Calculated properties

At the PBEsol level, Ta on In's site in bixbyite In2O3 (Ia-3) (C2-symmetric In site, charge +2) shows a Ta self-force constant along the softest principal axis of 27.4 eV/Å², a middle eigenvalue of the on-site force-constant matrix of Ta of 29.9 eV/Å² and a maximum principal value of the onsite force-constant tensor Φii of the tantalum atom of 31.5 eV/Å².